Simulation summary

Zr4PSe5 (C2/m) | BEEF-vdW | density of states within about 0.2 eV of the Fermi level 0.349 states/eV per atom
delafossite PdCoO2 (R-3m), -1% uniaxial strain along [0001] | r2SCAN+SOC | density of states within about 0.2 eV of the Fermi level 0.118 states/eV per atom
FeCo3 (Pm-3m), on the lattice of TiCo3 | GGA-PBEsol (remark: doubtful) | density of states within about 0.2 eV of the Fermi level 1.046 states/eV per atom | spin polarisation near the Fermi level -70.09 % | largest spin moment on one atom 2.643 μB
Ni2AgCu5 (No. 12) | HISS | density of states within about 0.2 eV of the Fermi level 0.211 states/eV per atom | spin polarisation near the Fermi level -11.17 % | largest spin moment on one atom 0.953 μB
TaWAs2 (No. 44) | r²SCAN | density of states within about 0.2 eV of the Fermi level 0.415 states/eV per atom | shear modulus (Hill average) 120.2 GPa | Young's modulus (Hill average) 300.0 GPa | Poisson's ratio (Hill average) 0.248 | longitudinal speed of sound in a polycrystal 5.301 km/s | transverse speed of sound in a polycrystal 3.068 km/s
CdSiH6 (R-3) | r²SCAN | density of states within about 0.2 eV of the Fermi level 0.057 states/eV per atom | shear modulus (Hill average) 21.31 GPa | Young's modulus (Hill average) 50.53 GPa | elastic constant C11 46.93 GPa | elastic constant C12 4.81 GPa | elastic constant C13 19.19 GPa
Sc4SeTe2 (R-3m), +1% biaxial strain in the (11-20) plane | BEEF-vdW | density of states within about 0.2 eV of the Fermi level 1.052 states/eV per atom
GeZr2C2Sn (No. 119) | DFT-LDA | density of states within about 0.2 eV of the Fermi level 0.534 states/eV per atom
Ba2ZrTaO6 (Fm-3m) | HSE | density of states within about 0.2 eV of the Fermi level 0.180 states/eV per atom | shear modulus (Hill average) 94.02 GPa | Young's modulus (Hill average) 240.0 GPa | elastic constant C11 345.4 GPa | elastic constant C12 95.68 GPa | elastic constant C44 77.67 GPa
B35 iron monogermanide, uniaxial [11-20] strain of +2.4%, laterally clamped | rMS-RPBEl | density of states within about 0.2 eV of the Fermi level 0.681 states/eV per atom | spin polarisation near the Fermi level -36.29 % | largest spin moment on one atom 1.622 μB [expt.: unstrained FeGe (hexagonal, P6/mmm): ordered moment = 1.67 μB (for Fe, 4.2 K)]
V4CrMn (No. 123), ε_biax = -1.2% in the (100) plane | DFT-LDA | density of states within about 0.2 eV of the Fermi level 0.786 states/eV per atom | energy relative to the unstrained cell 4.171 meV/atom | mean in-plane stress, positive in tension -5.418 GPa
In4C3 (No. 166), uniaxial strain ∥ [11-20]: +4.5% | r²SCAN | density of states within about 0.2 eV of the Fermi level 0.036 states/eV per atom | energy relative to the unstrained cell 15.67 meV/atom | uniaxial stress, positive in tension 6.466 GPa
La2HfRh4Ge3 (P-4m2), -1% biaxial strain in the (100) plane | r²SCAN | density of states within about 0.2 eV of the Fermi level 0.482 states/eV per atom | energy relative to the unstrained cell 2.463 meV/atom | mean in-plane stress, positive in tension -1.937 GPa
rhombohedral elemental bismuth (No. 166), ε_biax = +2% in the (10-10) plane | r2SCAN+D3(BJ) | density of states within about 0.2 eV of the Fermi level 0.087 states/eV per atom
Mn4Co3Ni (No. 38), lattice parameters set to Ti4Co3Ni values | HSE12s | density of states within about 0.2 eV of the Fermi level 0.346 states/eV per atom | spin polarisation near the Fermi level -37.27 % | largest spin moment on one atom 4.138 μB
LaScPtCoZn4 (Amm2) | GGA-PBEsol | density of states within about 0.2 eV of the Fermi level 0.607 states/eV per atom